| Formula | System | Method | Remark | Result |
|---|---|---|---|---|
| bare Ta(110) following oxygen adsorption, 3.3 × 10¹⁴ cm⁻² O added | reaction O(g) → O(surface), 0.92 nm^2 surface supercell | rev-vdW-DF2//r²SCAN+rVV10 | r2SCAN+rVV10 missed its lab check | mean ΔE<sub>rxn</sub> from zero up to this coverage -8.20 eV |
| initially bare GaAs(110), after adsorbing 17.7 H per nm² | reaction 1/2 H2(g) → H(surface), 1.35 nm² cell | rev-vdW-DF2//r²SCAN+rVV10 | r2SCAN+rVV10 missed its lab check on metals; a rebuilt layer, which a real surface needn't reach | mean ΔE<sub>rxn</sub> from zero up to this coverage 0.16 eV; coverage-averaged reaction energy, 13.3 nm⁻² → this coverage 0.40 eV |
| GeO<sub>2</sub>(110) (rutile, initially clean) following 1:2 O-to-Cl exchange of 1.9 O/nm² | reaction O(surface) + 2 HCl(g) → 2 Cl(surface) + H2O(g), 1.07 nm^2 surface supercell | HSE06//r²SCAN+rVV10 | not checked against measurements; sensitive to the slab's thickness | mean ΔE<sub>rxn</sub> from zero up to this coverage -0.91 eV; coverage-averaged reaction energy, 0.9 nm⁻² → this coverage -0.89 eV |
| bare W(110) following nitrogen adsorption, 4.7 × 10¹⁴ cm⁻² N added | reaction 1/2 N2(g) → N(surface), 0.85 nm^2 surface supercell | RPBE//r²SCAN+rVV10 | r2SCAN+rVV10 missed its lab check | mean ΔE<sub>rxn</sub> from zero up to this coverage -1.56 eV; coverage-averaged reaction energy, 3.5 nm⁻² → this coverage -1.26 eV |
| initially bare Au(100), after adsorbing 17.8 H per nm² | reaction 1/2 H2(g) → H(surface), 1.34 nm² cell | r²SCAN+rVV10 | this method missed its lab check; a rebuilt layer, which a real surface needn't reach | mean ΔE<sub>rxn</sub> from zero up to this coverage 0.17 eV; coverage-averaged reaction energy, 11.9 nm⁻² → this coverage 0.41 eV |
| rearranged form of bare monoclinic ZrO2(001), after replacing 0.9 O per nm² by S | reaction O(surface) + H2S(g) → S(surface) + H2O(g), 1.07 nm^2 surface supercell | RPBE//r²SCAN+rVV10 | not checked against measurements | mean ΔE<sub>rxn</sub> from zero up to this coverage -0.08 eV |
| partially F-substituted Ge(100)-(2×1) with one OH and one H per dimer and all OH on the same side of the row, 3.1 OH nm⁻² exchanged for F | reaction OH(surface) + HF(g) → F(surface) + H2O(g), 1.28 nm^2 surface supercell | HSE06//r²SCAN+rVV10 | r2SCAN+rVV10 missed its lab check on metals | mean ΔE<sub>rxn</sub> from zero up to this coverage -0.30 eV; coverage-averaged reaction energy, 2.3 nm⁻² → this coverage -0.32 eV |
| bare Ag(111) following bromine adsorption, 3.5 × 10¹⁴ cm⁻² Br added | reaction HBr(g) → Br(surface) + 1/2 H2(g), 0.86 nm^2 surface supercell | rev-vdW-DF2//r²SCAN+rVV10 | r2SCAN+rVV10 missed its lab check | mean ΔE<sub>rxn</sub> from zero up to this coverage -1.18 eV |
| bare Al(100) following nitrogen adsorption, 6.3 × 10¹⁴ cm⁻² N added | reaction NH3(g) → N(surface) + 3/2 H2(g), 1.27 nm^2 surface supercell | rev-vdW-DF2//r²SCAN+rVV10 | r2SCAN+rVV10 missed its lab check; a rebuilt layer, which a real surface needn't reach | mean ΔE<sub>rxn</sub> from zero up to this coverage -1.04 eV |
| Cl-adsorbed ZrN(100) (θ = 2.4 Cl/nm², initially adsorbate-free surface) | reaction 1/2 Cl2(g) → Cl(surface), 0.84 nm^2 surface supercell | RPBE//r²SCAN+rVV10 | not checked against measurements | mean ΔE<sub>rxn</sub> from zero up to this coverage -2.83 eV; coverage-averaged reaction energy, 1.2 nm⁻² → this coverage -2.71 eV |
| rearranged form of bare β-Si3N4(0001), after adsorbing 1.3 HF per nm² | reaction HF(g) → HF(surface, split or whole), 1.50 nm² cell | HSE06//r²SCAN+rVV10 | not checked against measurements; its edge-sharing tetrahedra may be unusually reactive | mean ΔE<sub>rxn</sub> from zero up to this coverage -4.14 eV; coverage-averaged reaction energy, 0.7 nm⁻² → this coverage -4.16 eV |
| O-adsorbed InP(110) (θ = 12.2 O/nm², initially adsorbate-free surface) | reaction H2O(g) → O(surface) + H2(g), 1.47 nm^2 surface supercell | RPBE//r²SCAN+rVV10 | r2SCAN+rVV10 missed its lab check on metals; a rebuilt layer, which a real surface needn't reach | mean ΔE<sub>rxn</sub> from zero up to this coverage -0.24 eV |